Computed values

- alpha-CaF2, Ir on the Ca site: r²SCAN (remark: this charge state isn't settled) distance from the Ir atom to its nearest neighbour, F (charge -1) 2.05 Å, displacement of the Ir atom from the lattice site (charge -1) 1.31 Å, distance from the Ir atom to its nearest neighbour, F (charge -3) 2.07 Å, displacement of the Ir atom from the lattice site (charge -3) 1.31 Å, distance from the Ir atom to its nearest neighbour, F (charge -4) 2.52 Å, displacement of the Ir atom from the lattice site (charge -4) 1.16 Å